Calculated properties

With DFT (PBEsol), we obtain for Ti on Hf's site in a stack of monoclinic HfO2(010) between TiN(001) electrodes with 7.5 more O per nm² (2.9 Å from the electrode's outer plane at interface 1, at a site bonded to 7 O, 9.4×10¹³ per cm²) (remark: one site in one model) a number of Bader electrons that the electrode gains from the defect of -0.01 and a Bader charge of the Ti atom of 2.21 e. With DFT (r2SCAN), we obtain for an O vacancy with added H near the interface of amorphous Al2O3 on amorphous In3GaZn2O8 (2.6 Å into the amorphous In3GaZn2O8 from interface 1) (remark: one site in one model; shallow levels aren't counted; the passivant doesn't stay bonded at the defect; includes a wider rearrangement of the stack; its depth differs with its charge) a stable charge across the gap of amorphous In3GaZn2O8 of 3 e.